Formula & Symmetry & Functional & Result \\
\hline
SrLaAgS3 & P21/m & r²SCAN+rVV10 & La a-axis RMS displacement at 298 K 0.081 angstrom; rms displacement u$_{rms}$ of La along [010] at T = 298 K 0.078 angstrom; root-mean-square displacement of lanthanum along the c axis at 298 K 0.100 angstrom; S a-axis RMS displacement at 298 K 0.093 angstrom; rms displacement u$_{rms}$ of S along [010] at T = 298 K 0.094 angstrom; root-mean-square displacement of sulfur along the c axis at 298 K 0.100 angstrom \\
In1 O6 Rb1 Se2 & Pnma, orthorhombic & r2SCAN & Rb a-axis RMS displacement at 298 K 0.129 angstrom; rms displacement u$_{rms}$ of Rb along [010] at T = 298 K 0.145 angstrom; root-mean-square displacement of rubidium along the c axis at 298 K 0.149 angstrom; In a-axis RMS displacement at 298 K 0.090 angstrom; rms displacement u$_{rms}$ of In along [010] at T = 298 K 0.079 angstrom; root-mean-square displacement of indium along the c axis at 298 K 0.104 angstrom \\
As1 Mg1 O5 V1 & P2$_1$2$_1$2$_1$, orthorhombic & r2SCAN & As a-axis RMS displacement at 298 K 0.082 angstrom; rms displacement u$_{rms}$ of As along [010] at T = 298 K 0.088 angstrom; root-mean-square displacement of arsenic along the c axis at 298 K 0.075 angstrom; O a-axis RMS displacement at 298 K 0.110 angstrom; rms displacement u$_{rms}$ of O along [010] at T = 298 K 0.107 angstrom; root-mean-square displacement of oxygen along the c axis at 298 K 0.099 angstrom \\
MoN2 & P63/mmc & r2SCAN & root-mean-square displacement of molybdenum along the c axis at 298 K 0.035 angstrom; u$_{rms}$,⊥c(Mo, 298 K) 0.039 angstrom; root-mean-square displacement of nitrogen along the c axis at 298 K 0.046 angstrom; u$_{rms}$,⊥c(N, 298 K) 0.056 angstrom \\
Cu2 S2 Se1 Si1 & Imm2, orthorhombic & r2SCAN & Se a-axis RMS displacement at 298 K 0.084 angstrom; rms displacement u$_{rms}$ of Se along [010] at T = 298 K 0.095 angstrom; root-mean-square displacement of selenium along the c axis at 298 K 0.082 angstrom; S a-axis RMS displacement at 298 K 0.097 angstrom; rms displacement u$_{rms}$ of S along [010] at T = 298 K 0.087 angstrom; root-mean-square displacement of sulfur along the c axis at 298 K 0.094 angstrom \\
MgCoTeO6 & P-31c & r²SCAN+U & root-mean-square displacement of magnesium along the c axis at 298 K 0.076 angstrom; u$_{rms}$,⊥c(Mg, 298 K) 0.078 angstrom; root-mean-square displacement of cobalt along the c axis at 298 K 0.063 angstrom; u$_{rms}$,⊥c(Co, 298 K) 0.054 angstrom; root-mean-square displacement of tellurium along the c axis at 298 K 0.063 angstrom; u$_{rms}$,⊥c(Te, 298 K) 0.052 angstrom \\
Ba3 Cu2 Rb2 S10 Sb2 & C2/m, monoclinic & r²SCAN+rVV10 & S a-axis RMS displacement at 298 K 0.142 angstrom; rms displacement u$_{rms}$ of S along [010] at T = 298 K 0.116 angstrom; root-mean-square displacement of sulfur along the c axis at 298 K 0.120 angstrom \\
Bi1 Si1 Te3 & R$\bar{3}$, rhombohedral & r²SCAN+rVV10 & root-mean-square displacement of bismuth along the c axis at 298 K 0.173 angstrom; u$_{rms}$,⊥c(Bi, 298 K) 0.120 angstrom; root-mean-square displacement of silicon along the c axis at 298 K 0.143 angstrom; u$_{rms}$,⊥c(Si, 298 K) 0.114 angstrom; root-mean-square displacement of tellurium along the c axis at 298 K 0.149 angstrom; u$_{rms}$,⊥c(Te, 298 K) 0.124 angstrom \\
ZnAlCrS4 & Imma & r2SCAN & Zn a-axis RMS displacement at 298 K 0.089 angstrom; rms displacement u$_{rms}$ of Zn along [010] at T = 298 K 0.087 angstrom; root-mean-square displacement of zinc along the c axis at 298 K 0.088 angstrom; Al a-axis RMS displacement at 298 K 0.080 angstrom; rms displacement u$_{rms}$ of Al along [010] at T = 298 K 0.087 angstrom; root-mean-square displacement of aluminum along the c axis at 298 K 0.083 angstrom \\
C$_6$H$_6$N$_4$S$_2$ & P2$_1$/c, monoclinic & r²SCAN+rVV10 & N a-axis RMS displacement at 298 K 0.157 angstrom; rms displacement u$_{rms}$ of N along [010] at T = 298 K 0.153 angstrom; root-mean-square displacement of nitrogen along the c axis at 298 K 0.161 angstrom; S a-axis RMS displacement at 298 K 0.165 angstrom; rms displacement u$_{rms}$ of S along [010] at T = 298 K 0.184 angstrom; root-mean-square displacement of sulfur along the c axis at 298 K 0.121 angstrom \\
AgGaAl4S8 & P-42m & r2SCAN & root-mean-square displacement of sulfur along the c axis at 298 K 0.100 angstrom; u$_{rms}$,⊥c(S, 298 K) 0.101 angstrom \\
Cu2 La2 O2 S1 Se1 & P4mm, tetragonal & r2SCAN & root-mean-square displacement of lanthanum along the c axis at 298 K 0.081 angstrom; u$_{rms}$,⊥c(La, 298 K) 0.072 angstrom; root-mean-square displacement of copper along the c axis at 298 K 0.131 angstrom; u$_{rms}$,⊥c(Cu, 298 K) 0.154 angstrom; root-mean-square displacement of oxygen along the c axis at 298 K 0.096 angstrom; u$_{rms}$,⊥c(O, 298 K) 0.077 angstrom \\
Ca1 Ge1 Sr1 & Pnma, orthorhombic & r2SCAN & Ge a-axis RMS displacement at 298 K 0.107 angstrom; rms displacement u$_{rms}$ of Ge along [010] at T = 298 K 0.103 angstrom; root-mean-square displacement of germanium along the c axis at 298 K 0.104 angstrom \\
Ba1 Fe2 O6 Sr2 & I4/mmm, tetragonal & r²SCAN+U & root-mean-square displacement of oxygen along the c axis at 298 K 0.098 angstrom; u$_{rms}$,⊥c(O, 298 K) 0.093 angstrom \\
Cd1 Ge2 P4 Zn1 & I$\bar{4}$, tetragonal & r2SCAN & root-mean-square displacement of cadmium along the c axis at 298 K 0.107 angstrom; u$_{rms}$,⊥c(Cd, 298 K) 0.102 angstrom; root-mean-square displacement of zinc along the c axis at 298 K 0.102 angstrom; u$_{rms}$,⊥c(Zn, 298 K) 0.100 angstrom; root-mean-square displacement of germanium along the c axis at 298 K 0.080 angstrom; u$_{rms}$,⊥c(Ge, 298 K) 0.083 angstrom \\
S8 V9 & P1, triclinic & r2SCAN & V a-axis RMS displacement at 298 K 0.074 angstrom; rms displacement u$_{rms}$ of V along [010] at T = 298 K 0.076 angstrom; root-mean-square displacement of vanadium along the c axis at 298 K 0.070 angstrom; S a-axis RMS displacement at 298 K 0.077 angstrom; rms displacement u$_{rms}$ of S along [010] at T = 298 K 0.077 angstrom; root-mean-square displacement of sulfur along the c axis at 298 K 0.077 angstrom \\